Calculated properties

Calculations on a single Mn adatom on Ni(111) under 1.5% of biaxial tension with RPBE yield a distance to the nearest Ni atom (at the easiest hop's saddle) of 2.35 Å, a height above the clean surface's outermost atom (at the easiest hop's saddle) of 1.89 Å, a Bader charge (at the easiest hop's saddle) of 0.51 e and a magnitude of its Hirshfeld spin moment (at the easiest hop's saddle) of 4.40 μB.